[r²SCAN] (103)-oriented WIr₂ surface (space group Pnma): surface energy = 3.22 J m-2